First-principles data

| Formula | Symmetry | System | Functional | Remark | Result |
|---|---|---|---|---|---|
| BaPdZn2 | Cmcm | (001) facet, film thickness 7.6 Å | MACE-MPA-0 (machine-learned potential) | - | surface formation energy 0.7 J m⁻² |
| HfInZr6 | P4/mmm | point defect V_Zr^0 (next to 4 In and 8 Zr), 32-atom host supercell | HISS | - | DOS near EF (about ±0.4 eV) 0.879 states/eV per atom |
| Al8Ir2Mo | Immm | point defect O_i^0, supercell size: 44 atoms, reference: pure elements | GGA-PBEsol | - | formation energy E_f -2.9 eV |
| C3Nb2Zr | Immm | - | HSE | - | DOS near EF (about ±0.4 eV) 0.257 states/eV per atom |
| Ni2PdZn3 | P4/mmm | (110) facet, film thickness 7.8 Å | WC | - | theoretical VBM–CBM gap 0.0 eV |
| InMg2Ru | P63/mmc | point defect Cd_In, 1 of 8 replaced | LDA | - | DOS near EF (about ±0.4 eV) 0.535 states/eV per atom |
| Ta2O5 | Pmmn | Ge substituting for O (site 1 of 3), 5% Ge | DSH | - | theoretical energy gap between occupied and unoccupied states 1.866 eV |
| V3Mo | Fm-3m | W substituting for Mo, 1 in 8 | HSE | - | DOS near EF (about ±0.4 eV) 1.104 states/eV per atom |
| MoS3SeW | Cm | sheet, 5-layer slab | rVV10 | doubtful | work function φ 5.8 eV |
| FeO6RuSr2 | C2/m | point defect V_Fe^0, supercell size: 40 atoms, reference: pure elements | GAM | doubtful: it includes the strain energy of another functional's geometry | formation energy E_f 4.3 eV |
| Ruddlesden–Popper Ba3O7Sn2 | - | point defect Cr_Sn, 1 of 4 replaced | r2SCAN+rVV10 | - | total spin moment ms of the cell 2 μB; maximum local spin moment 1.770 μB |
| AlCu5Zn2 | I4/mmm | - | GGA-PBEsol | without LO-TO splitting | highest Γ-point phonon frequency 301 cm⁻¹ |
| N6NbTiZr4 | P3m1 | - | r²SCAN | - | DOS near EF (about ±0.4 eV) 0.373 states/eV per atom |
| CuGaLaMg | F-43m | point defect In_Mg, 1 of 8 replaced | HSE | - | DOS near EF (about ±0.4 eV) 0.368 states/eV per atom |
| CdHgO3Zn | C2/m | - | GGA-PBEsol | - | average volume per atom 13 Å³/atom |
| GaI4In2Na | P2/m | point defect I_Na^0, supercell size: 32 atoms, reference: pure elements | r²SCAN | doubtful: it includes the strain energy of another functional's geometry | formation energy E_f 3.4 eV |